A Zn-on-Ge substitution in monoclinic Cu2GeTe3 (Cm) (1-in-5 replacement) was studied in SOGGA (remark: doubtful: it includes the strain energy of another functional's geometry), where its energy of substitution equals -0.61 eV.
Cd substituting for Sn (next to 3 Au and 1 Sb) in Au2Sn2Sb (Cmc21) (1 in 12) was studied in PET-OMAD-S (machine-learned potential), where its energy of substitution equals 0.04 eV.
An Au-on-Ir substitution in rhombohedral Y2IrNi3 (R-3m) (1-in-4 replacement) was studied in BLYP (remark: doubtful: it includes the strain energy of another functional's geometry), where its energy of substitution equals 0.69 eV.
Within DFT (PBEsol), a S-on-As substitution in orthorhombic AlB2PAs2 (Imm2) (1-in-18 replacement) is found to have an energy of substitution of 0.72 eV.
A Cu-on-Pb substitution in orthorhombic PbCd3SSe3 (Pmm2) (1-in-4 replacement) was studied in SevenNet-0 (machine-learned potential), where its energy of substitution equals 0.65 eV.
Within rev-vdW-DF2, a Sn-on-Ti substitution in cubic TiAl3 (1-in-8 replacement) (remark: doubtful: it includes the strain energy of another functional's geometry) is found to have an energy of substitution of 3.14 eV.
A Sb-on-Bi substitution in cubic Ti6PdBi (Pm-3) (1-in-4 replacement) was studied in hybrid DFT (HSE06), where its energy of substitution equals -1.16 eV.
A Hf-on-Y substitution in trigonal YScPt (P31m) (1-in-9 replacement) was studied in optB88-vdW (remark: doubtful: it includes the strain energy of another functional's geometry), where its energy of substitution equals 0.61 eV.
Within DFT (r2SCAN), a Ge-on-Ga substitution in tetragonal MgGa2SiN4 (I-42m) (1-in-10 replacement) is found to have an energy of substitution of 2.99 eV.
Within DFT (PBEsol), a Si-on-Al substitution (next to 2 P and 2 Sb) in monoclinic In2AlPSb2 (Cm) (1-in-6 replacement) is found to have an energy of substitution of 1.33 eV.
Within r2SCAN+SOC, P substituting for N (next to 2 Al, 1 Ga and 3 Sc) in Sc2Ga3AlN6 (C2/m) (1 in 18) is found to have an energy of substitution of 4.00 eV.
A P-on-As substitution in orthorhombic Cu3AsS2Se2 (Fmm2) (1-in-4 replacement) was studied in r2SCAN+D3(BJ), where its energy of substitution equals -0.32 eV.
Within optB86b-vdW, a Se-on-Te substitution in cinnabar CdTe (1-in-12 replacement) (remark: doubtful: it includes the strain energy of another functional's geometry) is found to have an energy of substitution of -0.29 eV.
Within hybrid DFT (HSE06), Bi substituting for Ti in Ti3AlC (R-3m) (1 in 21) is found to have an energy of substitution of 5.40 eV.
Sc substituting for Hf in HfTa5C6 (P-3m1) (1 in 4) was studied in DFT (PBEsol), where its energy of substitution equals 0.18 eV.
Within HSE06+D3(BJ), a Pb-on-Te substitution in hexagonal GaTe (1-in-16 replacement) (remark: doubtful) is found to have an energy of substitution of 2.56 eV.
Within rev-vdW-DF2, a Li-on-Mg substitution in cubic MgTaRuIr (F-43m) (1-in-8 replacement) (remark: doubtful: it includes the strain energy of another functional's geometry) is found to have an energy of substitution of 0.37 eV.
A Zn-on-Ga substitution (site 2 of 8) in monoclinic Ga8PAs7 (Cm) (1-in-16 replacement) was studied in PET-OMAD-S (machine-learned potential), where its energy of substitution equals 0.54 eV.
A Ga-on-Al substitution in tetragonal BeAl2SiN4 (I-42m) (1-in-16 replacement) was studied in OFR2 (remark: doubtful: it includes the strain energy of another functional's geometry), where its energy of substitution equals 1.76 eV.
A Sr-on-Yb substitution in hexagonal YbOs2 (P6_3/mmc) (1-in-12 replacement) was studied in rMS-RPBEl (remark: doubtful: it includes the strain energy of another functional's geometry), where its energy of substitution equals 1.82 eV.
A Zn-on-In substitution (next to 3 As and 1 P) in monoclinic In4Ga3P3As4 (Cm) (1-in-12 replacement) was studied in hybrid DFT (HSE06), where its energy of substitution equals 0.59 eV.
Within DFT (r2SCAN), a Si-on-In substitution in rhombohedral KInO2 (R-3m) (1-in-7 replacement) is found to have an energy of substitution of -0.02 eV.
Ta substituting for Mo in Nb2MoSi2 (P4/mbm) (1 in 6) was studied in DFT (PBEsol), where its energy of substitution equals -0.41 eV.
I substituting for Br (site 1 of 2) in Na2AgSbBr6 (R3) (1 in 24) was studied in hybrid DFT (HSE06) (remark: doubtful: it includes the strain energy of another functional's geometry), where its energy of substitution equals 0.43 eV.
Within hybrid DFT (HSE06), an As-on-P substitution (site 2 of 2) in monoclinic P2WO8 (C2/m) (1-in-8 replacement) (remark: doubtful: it includes the strain energy of another functional's geometry) is found to have an energy of substitution of 4.10 eV.
Ti substituting for Hf (14-fold site) in Hf2Pt (Fd-3m) (1 in 16) was studied in r2SCAN+SOC (remark: doubtful: it includes the strain energy of another functional's geometry), where its energy of substitution equals 0.24 eV.
A Br-on-Se substitution (site 1 of 2) in monoclinic Li2BaSiSSe3 (Cm) (1-in-12 replacement) was studied in DFT (PBEsol), where its energy of substitution equals 0.93 eV.
Within OFR2, a Sn-on-Zn substitution in ZnTe (1-in-16 replacement) (remark: doubtful: it includes the strain energy of another functional's geometry) is found to have an energy of substitution of 1.84 eV.
A Bi-on-Ta substitution in trigonal TaPt2Se6 (P-3m1) (1-in-4 replacement) was studied in rVV10, where its energy of substitution equals 1.23 eV.
A Sb-on-Te substitution (site 2 of 3) in tetragonal Cd3SeTe2 (P-4m2) (1-in-8 replacement) was studied in DFT (r2SCAN), where its energy of substitution equals 1.74 eV.
Within HSE06+D3(BJ), a Zn-on-In substitution in trigonal In2Bi2Te5 (P-3m1) (1-in-8 replacement) (remark: doubtful: it includes the strain energy of another functional's geometry) is found to have an energy of substitution of 0.10 eV.
Within MACE-MPA-0 (machine-learned potential), a Pd-on-Cu substitution in monoclinic Ca3Cu2Al7 (C2/m) (1-in-6 replacement) is found to have an energy of substitution of -1.22 eV.